Simulation summary

Calculations on Ga2SbAs (space group P3m1, no. 156) with PBE yield a unit-cell edge length a of 4.239 Å, a unit-cell edge length c of 20.73 Å, a crystallographic density D_x of 5.191 g/cc, a mean nearest-neighbour (NN) spacing of 2.557 Å, a shortest Sb–neighbor distance in the first coordination shell of 2.633 Å and a first-shell Sb bond distance (max.) of 2.699 Å.

With PBEsol, we obtain for Au2In3Sb (space group R3m, no. 160) (ε_biax = -1% in the (0001) plane) a unit-cell edge length a of 4.588 Å, a unit-cell edge length c of 23.44 Å, a crystallographic density D_x of 10.03 g/cc, a mean nearest-neighbour (NN) spacing of 2.831 Å, a shortest Au–neighbor distance in the first coordination shell of 2.818 Å and a first-shell Au bond distance (max.) of 2.995 Å.

With PBEsol, we obtain for ZrHf2SiO8 (space group P3m1, no. 156) (8 GPa) a unit-cell edge length a of 5.822 Å, a unit-cell edge length c of 9.961 Å, a crystallographic density D_x of 3.431 g/cc, a mean nearest-neighbour (NN) spacing of 1.761 Å and an average distance from the Zr site to its 4 nearest neighbors of 1.895 Å.

Calculations on HfZr3N4 (space group P-6m2, no. 187) (ε_biax = -0.75% in the (0001) plane) with PBEsol yield a unit-cell edge length a of 3.130 Å, a unit-cell edge length c of 10.89 Å, a crystallographic density D_x of 9.130 g/cc, a mean nearest-neighbour (NN) spacing of 2.257 Å, a shortest Hf–neighbor distance in the first coordination shell of 2.245 Å and a first-shell Hf bond distance (max.) of 2.245 Å.